DFT results

monoclinic Cu₂CdGeO₄(010) (P2/c) was studied in r2SCAN, where its surface energy equals 0.76 J/m².